Simulation summary

Task: estimate the PBEsol result for germanium incorporated on the silicon sublattice (site 4 of 4) in trigonal SnSi4C5 in P3m1 (1 in 16).
Answer: substitution energy 1.16 eV

Task: estimate the PBE+D3 result for a monoclinic Cd2Zn2Se3Te(010) slab in Cm (4.2 Å film).
Answer: ionization potential 5.82 eV

Task: estimate the WC result for Al5Sb2P2As in C2 (remark: doubtful: it includes the strain energy of another functional's geometry).
Answer: energy of mixing from Al5P4As and Al5Sb4As in the I-4 structure 23.61 meV/atom

Q: What does optB88-vdW give for triclinic TiZrSnSiO8 in P-1?
A: The hole mass (harmonic mean over directions) is 1.896 m_e.

Q: What does PET-OMAD-S (machine-learned potential) give for an orthorhombic Ti2AlSi3(010) slab in Amm2 (3.6 Å film)?
A: The surface energy is 2.14 J/m².

Task: estimate the PBEsol+D3(BJ) result for a slab model of the (110) surface of AlAs (about 14 Å thick, with Sb for the outermost As).
Answer: calculated band gap 0.20 eV

Q: What does MACE-MPA-0 (machine-learned potential) give for tetragonal Zr2Ni2In in P4/mbm?
A: The volume is 17.5 Å³ per atom.

Q: What does PBEsol give for rhombohedral RhPt in R-3m?
A: The volume is 14.3 Å³ per atom.